rhombohedral H7 Rh1 Sr1 [R3m], NSP calculation by DFT-r2SCAN => density 3.09 g/cm³, cohesive energy 2.94 eV/atom
orthorhombic Ac4 Ni1 O8 Pd1 [Cmmm] by r2SCAN+U => volume 15.1 Å³ per atom
rhombohedral Ba2 Cr1 O6 Ru1 [R-3m], transition: Curie by PBE force theorem => Curie-Weiss temperature by the force theorem -666 K, magnon bandwidth by the force theorem 224 meV
trigonal Ba2 Br2 Pd1 [P-3m1] by optB86b-vdW => calculated band gap 1.67 eV
tetragonal In3 Mg2 [P4/m] by DFT-r2SCAN => shear modulus 12 GPa, Young's modulus 34 GPa
orthorhombic Cs1 In1 O6 Pb2 [Cmcm] by DFT-HSE06 => calculated band gap 2.86 eV
tetragonal Au2 Ba1 Mg2 [I4/mmm] by DFT-PBE => shear modulus 17 GPa, Young's modulus 45 GPa
BaSrS4 [P2/c] by r2SCAN+rVV10 => volume 27.1 Å³ per atom